Simulation summary

## densified amorphous SiO2, one Ne atom, at one cell's lowest site, centred 3.02 Å from the nearest atom of the undisturbed glass, closest contacts Ne to O 3.03 Å and Ne to O 3.03 Å
rev-vdW-DF2 on r²SCAN+rVV10 geometries results
remark: not checked against measurements; the glass is a bond-switching model
E_sol (vs. free gas, < 0 if bound): -0.10 eV